Simulation summary

DFT (r2SCAN) gives the (130) surface of ThGe2 (Cmcm) a work function φ of 3.9 eV.

DFT (r2SCAN) gives the (001) surface of Mg2HgZn2Se5 (I-4m2) (remark: may be polar) a γ_surf of 1.3 J/m².

DFT (r2SCAN) gives scandium hafnium nitride (Sc4HfN5) (No. 166) a volume of 11 Å³ per atom.

r2SCAN+rVV10 predicts that thallium scandium selenide (TlScSe2) (No. 166) has a BTE-calculated LTC along the a axis at 300 K using r2SCAN of 1.95 W/(m K), a r2SCAN lattice thermal conductivity κ_L in the b direction at 300 K from the phonon Boltzmann equation of 1.95 W/(m K), a lattice thermal conductivity along the c axis at 300 K (BTE, r2SCAN) of 1.34 W/(m K), a Λ_50 at 300 K (phonon BTE, r2SCAN) of 5.1 nm, an average LTC at 300 K excluding isotope scattering, from r2SCAN Boltzmann transport calculations of 1.76 W/(m K) and a proportion of heat-carrying phonon scattering due to four-phonon interactions in an r2SCAN BTE calculation at 300 K of 23.5 %.

When La2O2S (P-3m1) is measured, the thermal conductivity is 0.05 W/(cm K) (hexagonal, single crystal). Boltzmann equation in the hybrid HSE06 gives hexagonal La2O2S (temperature: 300) a direction-averaged lattice thermal conductivity κ_lat at 300 K from the HSE06 phonon BTE of 10.17 W/(m K), a HSE06-BTE phonon thermal conductivity at 300 K, minimised over all directions of 7.94 W/(m K), a lattice thermal conductivity anisotropy ratio κ_max/κ_min at 300 K (BTE, HSE06) of 1.42, an average phonon linewidth-to-frequency ratio at 300 K from the Boltzmann transport equation with HSE06 of 1.76 % and a fractional contribution of the wave-like channel to κ_ph at T = 300 K (BTE, HSE06 force constants) of 1.34 %.

DFT (r2SCAN) predicts that the (0001) surface plane of hafnium tantalum boride (Hf2TaB6) (No. 191) has a γ_surf of 3.3 J/m².

r2SCAN+rVV10 gives potassium copper sulfide (KCuS) (No. 62) (gap: HSE06, wavelength: 589, thickness: 500) a computed E_P at the smallest direct gap of 2.34 eV.

DFT (r2SCAN) gives the Sc-Pt-In compound Sc3Pt4In (No. 51) a G of 39 GPa and a Young's modulus of elasticity of 107 GPa.